First-principles data

At the r²SCAN+rVV10 shifted to the HSE06 gap level, Ca2TeI2 [R-3m, No. 166] shows an ordinary-ray index of refraction at a wavelength of 589 nm of 2.21 and a refractive index n in the crystallographic c direction at λ = 589 nm of 2.18. According to r²SCAN, Ni6Pd5Pt [Immm] has a J_s of 0.56 T and a spin polarisation at the Fermi level of -78 %. According to r²SCAN, BaNb8O14 [Pbam, No. 55] has a bulk elastic modulus of 192 GPa. According to r²SCAN with spin–orbit coupling, orthorhombic CaBi2Ta2O9 has a r2SCAN-calculated gap including spin-orbit effects of 3.30 eV. At the r²SCAN level, CuPuF6 [P-1, No. 2] shows a total magnetic moment per atom of 0.38 μB/atom. At the r²SCAN+rVV10 level, C16H14N2O10 [P-1] shows a calculated E_g of 2.22 eV. According to r²SCAN, Na2Cr2TaSe6 [C2/m] has a first-neighbor distance r(Cr–Se) of 2.55 Å, a first-neighbor distance r(Ta–Se) of 2.59 Å and a first-neighbor distance r(Na–Se) of 2.97 Å. According to r²SCAN, PdCrTiO6 [P4_2nm, No. 102] has a distance to the convex hull of 44 meV atom⁻¹, a crystal binding energy relative to isolated atoms of 5.21 eV atom⁻¹ and a density of 5.49 g/cm³. At the r²SCAN+rVV10 level, La2Sc2CBi2 [I4/mmm, No. 139] shows a N(E_F) of 0.62 per eV per atom. According to r²SCAN, Y2MnAgC [P4/mmm, No. 123] has a colour parameter L* of 72, a CIE a* of -8, a b* coordinate in CIELAB colour space of 3 and a C*_ab of 9. According to r²SCAN, Y12Co5Bi [Immm, No. 71] has a DOS at E_F with SOC of 0.53 per eV per atom. At the r²SCAN level, Ca2Ni2Zn3 [C2/m, No. 12] shows a colour parameter L* of 78, a CIE a* of 3, a b* coordinate in CIELAB colour space of 4 and a C*_ab of 5. At the r²SCAN+U level, LiSrLa7Co2O16 [P1, No. 1] shows an atomic volume of 13.4 Å³/atom. According to r²SCAN, Na2Pb2MgO6 [C2/m, No. 12] has an electron effective mass m_e* at 2° from a of 0.32 m_e, an electron effective mass along the b axis of 0.33 m_e and an electron m* at 2° relative to the a–b plane normal of 0.52 m_e. According to HSE, K2VH2F8 [P2_1/c, No. 14] has a largest magnitude of the magnetisation integrated over one V-centred atomic sphere of 0.77 Bohr magnetons. At the r²SCAN level, ScFe4In [F-43m, No. 216] shows a colour parameter L* of 78, a CIE a* of 1, a b* coordinate in CIELAB colour space of 6 and a C*_ab of 6. At the r²SCAN level, Ca3Zn4Ga4 [Immm] shows a G-modulus of 29.6 GPa, a Young's modulus (Y) of 74.9 GPa, a Poisson's ratio σ of 0.27, a density of 4.88 g/cm³, a bulk modulus (K) of 47.7 GPa and a universal anisotropy index A^U of 2.4. According to HSE, NaFe2Br8 [P-1] has a calculated smallest direct gap of 1.52 eV. According to r²SCAN+rVV10, C7H7N3O2S [P-1, No. 2] has a single-crystal elastic constant C44 of 7.5 GPa, a single-crystal elastic constant C55 of 4.5 GPa, a single-crystal elastic constant C66 of 11.5 GPa, a single-crystal elastic constant C14 of 3.5 GPa, a single-crystal elastic constant C15 of -2.7 GPa and a single-crystal elastic constant C16 of 6.5 GPa. According to r²SCAN, Zr8C2O [C2/m] has an interband imaginary permittivity ε″ at 0.5 eV of 70, an interband imaginary permittivity ε″ at 0.75 eV of 43, an interband imaginary permittivity ε″ at 1 eV of 30, an interband imaginary permittivity ε″ at 1.25 eV of 23, an interband imaginary permittivity ε″ at 1.5 eV of 23 and an interband imaginary permittivity ε″ at 2 eV of 18. At the r²SCAN level, Mn7AuN2 [P4/mmm, No. 123] shows an atomic volume of 12.8 Å³/atom. According to r²SCAN, BaMgPdZn2 [Imm2, No. 44] has an unscreened intraband plasma energy of 4.72 eV, a smallest principal Drude plasma energy ħω_p of 4.19 eV, an energy of the lowest plasmon mode of 10.11 eV, a −ε_1/ε_2 at 633 nm of 0.96, an α_s (opaque sample) of 28 % and a luminous transmittance of a 10 nm thick film of 33 %. According to r²SCAN, Rb2Li14Hf3O14 [Immm, No. 71] has a VB1–VB2 splitting of 0.00 eV. According to r²SCAN, ZrCoP [P2_1/m, No. 11] has a real permittivity ε′ at 633 nm of 6.6 and an imaginary permittivity ε″ at 633 nm of 25. According to r²SCAN, RbK3Zn2Pb2 [Pm, No. 6] has an effective mass of electrons of 0.65 m_e. According to r²SCAN, 99Ru Mössbauer spectroscopy of V5Ru4Ir [P4/mmm, No. 123] has a ⟨δ⟩ relative to Ru metal of 0.11 mm/s. According to r²SCAN, Zr2ZnSb3 [P-4m2, No. 115] has a reflectance dip wavelength of 560 nm and a reflectance at the local minimum of the reflection spectrum of 40 %. According to r²SCAN, RhIrO4 [Cmmm, No. 65] has a real permittivity ε′ at 633 nm of 3.0 and an imaginary permittivity ε″ at 633 nm of 4.9. According to r²SCAN+rVV10 shifted to the HSE06 gap, orthorhombic SiP [Cmc2_1, No. 36] has an a-axis refractive index at 589 nm of 3.39, a b-axis refractive index at 589 nm of 3.32 and a refractive index n in the crystallographic c direction at λ = 589 nm of 3.16. At the r²SCAN level, Nb4CoRh5 [P-1, No. 2] shows a formation energy per atom of -0.39 eV atom⁻¹. At the r²SCAN level, Cd2P3I [C2/c] shows a pressure derivative of the band gap of 20.6 meV/GPa, a calculated band gap volume deformation potential of -1.05 eV, a calculated rate of change of the minimum vertical gap with the natural logarithm of volume of -1.19 eV and a bulk modulus (K) of 51.2 GPa. At the r²SCAN level, K2P2O5F2 [C2/c, No. 15] shows a density-of-states mass of conduction electrons of 0.56 m_e, an effective density of states at the conduction band edge at room temperature of 1.1e+19 cm^-3, an energy separation to the next conduction band of 2.04 eV, a hole eff. mass of 19 m_e, a hole density-of-states effective mass of 15 m_e and a valence band effective density of states N_v at room temperature of 1.5e+21 cm^-3.